Simulation summary

## BaNi$_2$Ga in R$\bar{3}$m
r²SCAN results
formation energy: -0.33 eV/atom